DFT results

crystal, space group, case, theory, remark, result
rhombohedral TlGdS2, "R-3m, rhombohedral", -, DFT (PBEsol), -, bulk modulus K 50 GPa
rhombohedral VGaCo3Se8, "R3m, rhombohedral", -, PET-OMat-S (machine-learned potential), -, heat of formation -0.45 eV/atom
tetragonal FeCl4, "I-42m, tetragonal", -, DFT-LDA, -, electronic density of states near the Fermi level (within about 0.2 eV) 0.984 states/eV per atom; spin polarization near E_F 100 %; largest local spin magnetic moment μ_spin 3.240 μ_B
trigonal ordered Ga0.75Al0.25As, "P3m1, trigonal", -, DFT (r2SCAN), -, a-axis lattice constant 3.998 Å; unit-cell edge length c 13.18 Å; calculated density 4.877 g/cm³; average nearest-neighbor distance ⟨d_NN⟩ 2.453 Å
monoclinic Al4FeMnMo6C4, "Cm, monoclinic", -, HISS, -, calculated band gap E_g 0.00 eV
Ta8CP3, P422, -, SevenNet-l3i5 (machine-learned potential), -, VRH shear modulus G 81.75 GPa; E_Hill 218.9 GPa; c11 351.9 GPa; c12 164.9 GPa; c13 186.4 GPa; c33 269.3 GPa
Ag3Cu2NiSn2, R3m, at 4 GPa, DFT (r2SCAN), -, a-axis lattice constant 4.442 Å; unit-cell edge length c 22.10 Å; calculated density 9.851 g/cm³; average nearest-neighbor distance ⟨d_NN⟩ 2.625 Å; distance from copper to the closest atom in its first coordination shell 2.567 Å; longest Cu–X distance (X = first-shell neighbor) 3.228 Å
RuPt3Al4, P4/mmm, -, DFT-LDA, -, electronic density of states near the Fermi level (within about 0.2 eV) 0.284 states/eV per atom
triclinic GaAl5N5As, "P1, triclinic", -, r2SCAN+D4+SOC, -, m_e* 0.27 m_e
cubic Rh3IrTi4As4, "P-43m, cubic", -, DFT (PBEsol), -, c44 77.82 GPa; ν_VRH 0.343; longitudinal sound speed in the polycrystalline material 5.591 km/s; polycrystalline transverse sound velocity 2.732 km/s; Debye temperature derived from elastic moduli 358.4 K
monoclinic C7H4NiO2S7, "C2/c, monoclinic", -, DFT (r2SCAN), doubtful, m_e* 5.56 m_e
In3GaSe3S, Cm, +1% biaxial strain in the (100) plane, MACE-MPA-0+D3(BJ) (machine-learned potential), -, V/N 28.5 Å³ per atom
Sc4Ir2Zn, R-3m, -, DFT (PBEsol), -, heat of formation -0.72 eV/atom
B3AlN4, Amm2, -, DFT (r2SCAN), -, calculated band gap E_g 3.85 eV
tetragonal PdOsSc2, "P4/mmm, tetragonal", -, hybrid DFT (HSE06), -, bulk modulus K 141 GPa
rhombohedral SrGeF, "R-3m, rhombohedral", -, DFT (r2SCAN), -, V/N 20.9 Å³ per atom